Computed values

Q: What does DFT (PBEsol) give for the (100) facet of CrCoPt2 [I4/mmm, no. 139] (film thickness 5.6 Å) (remark: not the ground state)?
A: The electronic density of states near the Fermi level (within about 0.2 eV) is 1.449 states/eV per atom, the DOS spin polarization near EF is 13.07 % and the largest on-site spin moment is 2.917 Bohr magnetons.

Q: What does r2SCAN meta-GGA give for a film, in (100) orientation, of PtSiS (thickness ≈ 9 Å, O substituted for the outermost S)?
A: The ionization energy is 5.58 eV.

Task: estimate the HSEsol result for a neutral Te vacancy in ZnTe2V2O10 [P-1] (30-atom cell).
Answer: calculated largest energy gap near the Fermi level 2.777 eV and calculated energy of the lowest unoccupied state relative to the highest occupied state 2.777 eV

Q: What does HSE06+D3 give for ScClI2 [C2/m]?
A: The calculated Eg (direct) is 3.299 eV.

Task: estimate the MACE-MPA-0 (machine-learned potential) result for CaPtAl [P4/nmm, no. 129].
Answer: modulus of rigidity (Hill average) 28.24 GPa, E_VRH 73.37 GPa, second-order elastic constant C11 88.86 GPa, second-order elastic constant C12 38.75 GPa, second-order elastic constant C13 50.40 GPa and second-order elastic constant C33 93.63 GPa

Q: What does r2SCAN+D3(BJ)-ATM give for the (110) facet of Zr2TiAl [Fm-3m, no. 225] (film thickness 4.8 Å)?
A: The electronic density of states near the Fermi level (within about 0.2 eV) is 1.057 states/eV per atom, the DOS spin polarization near EF is 18.83 % and the largest on-site spin moment is 1.474 Bohr magnetons.

Task: estimate the DFT (PBEsol) result for the (110) facet of Sc4Ru3Si [P4/mmm, no. 123] (film thickness 9.1 Å).
Answer: electronic density of states near the Fermi level (within about 0.2 eV) 0.811 states/eV per atom

Q: What does EV93 give for CaPtO3 [P6322, no. 182]?
A: The direction-averaged optical dielectric constant is 4.518 and the orientationally averaged refractive index in the long-wavelength limit is 2.126.

Task: estimate the AM05 result for zinc on the copper site (Zn(Cu)) in BaLaCuS3 [Pnma, no. 62] (site fraction 1/8) (remark: doubtful: it includes the strain energy of another functional's geometry).
Answer: energy of substitution 0.18 eV

Task: estimate the HSE06 hybrid DFT result for a (10-10) film of Ti4Nb3Pt2 (about 8 Å thick (on the ordered crystal's own axes)).
Answer: calculated bandgap 0.00 eV

Q: What does HSE06 hybrid DFT give for the (100) surface of Al6AsSb5 [C2] (12.9 Å film)?
A: The calculated bandgap is 1.26 eV.

Q: What does DFT (PBEsol) give for NiCuSn2 [P-3m1, no. 164]?
A: The electronic density of states near the Fermi level (within about 0.4 eV) is 0.407 states/eV per atom.